r2SCAN run on MgCr2Se4 (space group C2/m) finished: shear modulus = 36 GPa, Young's modulus = 91 GPa
r2SCAN run on Hf₂NZn (space group Cmcm) finished: shear modulus = 107 GPa, Young's modulus = 265 GPa
r2SCAN run on Ca₄MgPb₃ (space group Im3̄m) finished: shear modulus = 13 GPa, Young's modulus = 35 GPa
r2SCAN+rVV10 run on CdI₄Li₂ (space group Pnma) finished: shear modulus = 9 GPa, Young's modulus = 22 GPa
r2SCAN+rVV10 run on GeO₅Sc₂ (space group C2/c) finished: shear modulus = 67 GPa, Young's modulus = 176 GPa
r2SCAN+U run on BaZnV2O7 (space group P21/c) finished: shear modulus = 22 GPa, Young's modulus = 59 GPa
r2SCAN+rVV10 run on GdBiTe3 (space group R3m) finished: shear modulus = 19 GPa, Young's modulus = 47 GPa
r2SCAN run on C₂TaTi₂ (space group C2/c) finished: shear modulus = 137 GPa, Young's modulus = 335 GPa
r2SCAN+rVV10 run on VS4I (space group P-1) finished: shear modulus = 8 GPa, Young's modulus = 21 GPa
r2SCAN run on AlFe₃Tb₂ (space group P2₁) finished: shear modulus = 47 GPa, Young's modulus = 117 GPa
r2SCAN+U run on IMnO₆Rb (space group P312) finished: shear modulus = 30 GPa, Young's modulus = 76 GPa
r2SCAN+rVV10 run on HgPd₅Zn₂ (space group I4/mmm) finished: shear modulus = 53 GPa, Young's modulus = 144 GPa